Simulation summary

Crystal  System  Theory  Residual O vacancy count  Residual Si vacancy count  Total number of atoms left in interstitial, off-lattice or antisite positions  N$_{repl}$ (same-species replacements)  Final distance of the primary recoil atom from its original lattice site [Å]
SiO2  recoiling O atom, α-quartz structure, bonded to 2 Si, 180-atom cell at 0 K, kicked about 3° off [10-10], 28° from pointing at a bonded neighbour, on a line that passes 0.8 Å from the Si atom 1.4 Å ahead, one trajectory after a recoil of 35.7 eV  r2SCAN molecular dynamics  0.00  0.00  5  1  2.6